DFT results

At the PW91 level, the (11-20) surface of RuIr (P-6m2) (9.5 Å film) shows a density of states within about 0.2 eV of the Fermi level of 1.379 states/eV per atom.
According to GGA-PBEsol, a (001) film of Ta (approximately 10 Å thick) has a density of states within about 0.2 eV of the Fermi level of 0.862 states/eV per atom.
At the DFT-LDA level, a (100)-oriented surface of CuZrSiAs (P4/nmm) (5.5 Å thick film) shows a density of states within about 0.2 eV of the Fermi level of 0.700 states/eV per atom.
At the r2SCAN meta-GGA level, a (001) film of MoGe2 (about 8 Å thick, with As for the outermost Ge) (remark: doubtful) shows a density of states within about 0.2 eV of the Fermi level of 0.657 states/eV per atom.
According to WC, a (110)-oriented surface of PbAg (Pm-3m) (15.5 Å thick film) has a density of states within about 0.2 eV of the Fermi level of 0.463 states/eV per atom.
According to DFT-LDA, FeMn (Pm-3m) has a density of states within about 0.2 eV of the Fermi level of 1.201 states/eV per atom, a mean Fermi velocity of 2.947 10⁵ m/s, a spin polarisation near the Fermi level of 53.14 % and a largest spin moment on one atom of 1.577 μB.
According to GGA-PBE, a (100)-oriented surface of Ga3CaSi (I4mm) (6.8 Å thick film) has a density of states within about 0.2 eV of the Fermi level of 0.345 states/eV per atom.
According to GGA-PBEsol, the (110) surface of WMo2 (I4/mmm) (6.7 Å film) has a density of states within about 0.2 eV of the Fermi level of 1.010 states/eV per atom.
According to BLYP, a (100)-oriented surface of PbAl (C2/m) (5.3 Å thick film) has a density of states within about 0.2 eV of the Fermi level of 0.565 states/eV per atom.
According to GGA-PBE, the (001) surface of Fe (Fm-3m) (6.8 Å film) has a density of states within about 0.2 eV of the Fermi level of 0.966 states/eV per atom and a spin polarisation near the Fermi level of -39.37 %.
At the DFT-LDA level, the (10-10) surface of Cu2Al3 (P-3m1) (7.2 Å film) (remark: doubtful: the k-mesh, or the interpolation on it, may be too coarse) shows a density of states within about 0.2 eV of the Fermi level of 0.387 states/eV per atom.
At the r2SCAN meta-GGA level, a (001)-oriented surface of PtCo (P2/m) (19.4 Å thick film) shows a density of states within about 0.2 eV of the Fermi level of 0.863 states/eV per atom, a spin polarisation near the Fermi level of -63.86 % and a largest spin moment on one atom of 2.099 μB.
According to GGA-PBEsol, the (101) surface of CsMn2P2 (I4/mmm) (10.9 Å film) has a density of states within about 0.2 eV of the Fermi level of 0.592 states/eV per atom, a spin polarisation near the Fermi level of -39.96 % and a largest spin moment on one atom of 2.926 μB.
According to GGA-PBEsol, a (001)-oriented surface of CuTi2 (I4/mmm) (10.6 Å thick film) has a density of states within about 0.2 eV of the Fermi level of 1.765 states/eV per atom.
According to GGA-PBEsol, the (001) surface of alpha-Sr2CrO4 (I4/mmm) (12.5 Å film) has a density of states within about 0.2 eV of the Fermi level of 0.395 states/eV per atom, a spin polarisation near the Fermi level of 91.08 % and a largest spin moment on one atom of 1.478 μB.
At the GGA-PBEsol level, a (100)-oriented surface of Ni2Co2Fe (C2/m) (7.1 Å thick film) shows a density of states within about 0.2 eV of the Fermi level of 1.181 states/eV per atom, a spin polarisation near the Fermi level of -70.77 % and a largest spin moment on one atom of 2.644 μB.
According to GGA-PBE, a (010)-oriented surface of Cu2Ni (Immm) (8.8 Å thick film) (remark: doubtful) has a density of states within about 0.2 eV of the Fermi level of 0.750 states/eV per atom.
At the GGA-PBEsol level, the (010) surface of IrPtGeSi (Pmc21) (12.2 Å film) shows a density of states within about 0.2 eV of the Fermi level of 0.211 states/eV per atom.
According to PBE+D3(BJ), epsilon-SnCu3 (Pmmn) has a density of states within about 0.2 eV of the Fermi level of 0.268 states/eV per atom.
At the GGA-PBEsol level, the (0001) surface of hcp Ag (P63/mmc) (9.5 Å film) shows a density of states within about 0.2 eV of the Fermi level of 0.307 states/eV per atom.
According to GGA-PBE, a (010)-oriented surface of IrWO4 (Cmmm) (9.9 Å thick film) has a density of states within about 0.2 eV of the Fermi level of 0.382 states/eV per atom.
At the r2SCAN meta-GGA level, a (100)-oriented surface of epsilon-Sn2Au (7.1 Å thick film) shows a density of states within about 0.2 eV of the Fermi level of 0.424 states/eV per atom.
According to rev-vdW-DF2, a sheet of NiMnTe2 (R3m) (3L) has a density of states within about 0.2 eV of the Fermi level of 0.491 states/eV per atom, a spin polarisation near the Fermi level of 34.51 % and a largest spin moment on one atom of 3.288 μB.
According to GGA-PBE, a (010) film of TiSi (approximately 13 Å thick) has a density of states within about 0.2 eV of the Fermi level of 0.678 states/eV per atom.